1. 3C-SiC (space group F-43m, cubic), Cd-for-Si substitution (Cd_Si), charge state +1, 3 unpaired electrons: PBEsol (partly with r2SCAN force constants) + T-matrix (remark: not checked against measurements; the defect's scattering is probably a little low; a weak resonance can come from the cell's size; leaves out scattering by the defect's spin or reorientation; from a small supercell, whose images affect the defect strongly; sensitive to a small gap between the defect's levels) resonance frequency for phonon scattering 3.7 THz
2. MgO, Bi-for-Mg substitution (Bi_Mg), charge state +1: PBEsol (partly with r2SCAN force constants) + T-matrix (remark: not checked against measurements; the defect's scattering is probably a little low; a weak resonance can come from the cell's size) resonance frequency for phonon scattering 3.1 THz
3. corundum (alumina), Bi substituting for Al, neutral charge state: HSE06 (partly with r2SCAN force constants) + T-matrix (remark: not checked against measurements) resonance frequency for phonon scattering 2.8 THz
4. zinc-blende GeSi, Re-for-Si substitution (Re_Si), ordered cell, defect charge -1: PBEsol (partly with r2SCAN force constants) + T-matrix (remark: not checked against measurements; the real, disordered material conducts heat much less well) resonance frequency for phonon scattering 1.8 THz